{"compound": "Au1 In3 N4 Sr4", "space_group": "I4mm", "method": "HSE06", "remark": "doubtful: it includes the strain energy of another functional's geometry", "energy of formation [eV/atom]": -0.38}
{"compound": "Au1 In1 La1 Pd1", "space_group": "R3m", "method": "HSE06", "remark": "doubtful: it includes the strain energy of another functional's geometry", "energy of formation [eV/atom]": -0.84}
{"compound": "Br1 Cs2 F2 I3", "space_group": "I4mm", "method": "PET-MAD-S 1.6 (machine-learned potential)", "energy of formation [eV/atom]": -1.62}
{"compound": "Ag2 Pt3", "space_group": "P-3m1", "method": "SOGGA", "remark": "doubtful: it includes the strain energy of another functional's geometry", "energy of formation [eV/atom]": 0.01}
{"compound": "La1 Ni3 Pd1 Pt1", "space_group": "Imma", "method": "PBEsol", "energy of formation [eV/atom]": -0.46}
{"compound": "ordered Zr1.5Ti0.5CdAu", "space_group": "P21/m", "method": "PBEsol", "energy of formation [eV/atom]": -0.31}
{"compound": "Pd8 Ta1", "space_group": "I4/mmm", "method": "HSE06", "remark": "doubtful: it includes the strain energy of another functional's geometry", "energy of formation [eV/atom]": -0.43}
{"compound": "Zr3Ta2AlC2", "space_group": "P3m1", "method": "HSE06", "remark": "doubtful: it includes the strain energy of another functional's geometry", "energy of formation [eV/atom]": -0.57}
{"compound": "C1 Ge8 Sn1", "space_group": "R3m", "method": "PET-MAD-S 1.6 (machine-learned potential)", "energy of formation [eV/atom]": 0.32}
{"compound": "Ta2NbO6", "space_group": "P42/mnm", "method": "HSE06", "remark": "doubtful: it includes the strain energy of another functional's geometry", "energy of formation [eV/atom]": -2.65}
{"compound": "Cu5AgZnO8", "space_group": "Immm", "method": "LDA", "remark": "doubtful: it includes the strain energy of another functional's geometry", "energy of formation [eV/atom]": -0.86}
{"compound": "Co1 F8 Mg3", "space_group": "C2/m", "method": "PBEsol", "energy of formation [eV/atom]": -3.06}
{"compound": "Al1 Mg3 Sr4", "space_group": "P4/mmm", "method": "HSE06", "remark": "doubtful: it includes the strain energy of another functional's geometry", "energy of formation [eV/atom]": -0.06}
{"compound": "Br6 Ca1 Cs1 Sb1", "space_group": "P312", "method": "r2SCAN", "energy of formation [eV/atom]": -1.67}
{"compound": "Au1 Cu1 Pt4", "space_group": "P4/mmm", "method": "AM05", "remark": "doubtful: it includes the strain energy of another functional's geometry", "energy of formation [eV/atom]": 0.01}
{"compound": "Y2PbTe4", "space_group": "C2/m", "method": "PBEsol", "energy of formation [eV/atom]": -1.09}
{"compound": "Cu2 Ir5", "space_group": "Immm", "method": "HSE06", "remark": "doubtful: it includes the strain energy of another functional's geometry", "energy of formation [eV/atom]": 0.13}
{"compound": "Ga1 Rh3", "space_group": "Pm-3m", "method": "LDA", "energy of formation [eV/atom]": -0.25}
{"compound": "ZrTiAg", "space_group": "P4/nmm", "method": "SevenNet-l3i5 (machine-learned potential)", "energy of formation [eV/atom]": -0.09}
{"compound": "As2 Ca1 Hg1 Sr1", "space_group": "Cmc21", "method": "SG4", "remark": "doubtful: it includes the strain energy of another functional's geometry", "energy of formation [eV/atom]": -0.89}
{"compound": "strontium magnesium diphosphate", "space_group": "C2", "method": "PBEsol", "energy of formation [eV/atom]": -2.73}
{"compound": "Zr3TiCo2Ni2Ge4", "space_group": "Pm", "method": "PET-OMat-S (machine-learned potential)", "energy of formation [eV/atom]": -0.71}
{"compound": "Sc3 Si1 Te5 Y2", "space_group": "C2/m", "method": "r2SCAN", "energy of formation [eV/atom]": -1.40}
{"compound": "B8 Ca1 Mg1", "space_group": "Pmn21", "method": "MACE-MPA-0 (machine-learned potential)", "energy of formation [eV/atom]": -0.14}